Computed values

## hydrogen interstitial defect in amorphous Ga-Sn-Zn oxide of metal composition Ga:Sn:Zn = 1:2:4, charge -1, hydroxyl configuration, O coordinated to Ga at 1.84 Å and Zn at 2.04 Å, second-nearest O to H at 1.68 Å
r²SCAN results
remark: a learned potential made the glass; this method's wavenumbers just missed their lab check
harmonic ν(O-H): 3039 1/cm
O-H bond length: 0.999 Å
net atomic charge of H from Bader analysis: 0.61 e

## interstitial H in amorphous In-Mg oxide (In:Mg = 5:1), charge +1, as a hydroxyl whose O is bonded to In at 2.23 Å, Mg at 2.35 Å, In at 2.36 Å, with the next O 2.21 Å from H
r²SCAN results
remark: a learned potential made the glass; this method's wavenumbers just missed their lab check
harmonic ν(O-H): 3584 1/cm
O-H bond length: 0.975 Å
net atomic charge of H from Bader analysis: 0.57 e

## hydrogen interstitial defect in amorphous In-Si-Zn oxide of metal composition In:Si:Zn = 3:1:2, charge state +1, H forms a hydroxyl on an O with one Zn (2.05 Å) and two In neighbours (2.21, 2.65 Å), nearest other O 1.72 Å from H
r²SCAN results
remark: a learned potential made the glass; this method's wavenumbers just missed their lab check
harmonic ν(O-H): 3274 1/cm
O-H bond length: 0.986 Å
net atomic charge of H from Bader analysis: 0.60 e

## interstitial H in amorphous In2O3 (in cells of 150 atoms), charge -1, hydroxyl O bonded to In at 2.09 and 2.16 Å, next O at 2.25 Å from H
r²SCAN results
remark: a learned potential made the glass; this method's wavenumbers just missed their lab check
harmonic ν(O-H): 3701 1/cm
O-H bond length: 0.968 Å
net atomic charge of H from Bader analysis: 0.58 e

## interstitial H in amorphous Sn-Zn-O with an Sn/Zn atomic ratio of 1/1, charge -1, hydroxyl configuration, O coordinated to Sn at 2.07 Å and Zn at 2.35 Å, second-nearest O to H at 2.17 Å
r²SCAN results
remark: a learned potential made the glass; this method's wavenumbers just missed their lab check
harmonic ν(O-H): 3687 1/cm
O-H bond length: 0.968 Å
net atomic charge of H from Bader analysis: 0.59 e

## interstitial H in amorphous Ga-Sn-O with an Ga/Sn atomic ratio of 1/1, charge +1, hydroxyl O bonded to Ga at 1.92 and 1.93 Å, next O at 1.7 Å from H
r²SCAN results
remark: a learned potential made the glass; this method's wavenumbers just missed their lab check
harmonic ν(O-H): 3473 1/cm
O-H bond length: 0.978 Å
net atomic charge of H from Bader analysis: 0.62 e

## interstitial H in amorphous In-Al-O with an In/Al atomic ratio of 2/1, charge -1, hydroxyl O bonded to In at 2.18, 2.19 and 2.59 Å, next O at 2.09 Å from H
r²SCAN results
remark: a learned potential made the glass; this method's wavenumbers just missed their lab check
harmonic ν(O-H): 3642 1/cm
O-H bond length: 0.970 Å
net atomic charge of H from Bader analysis: 0.60 e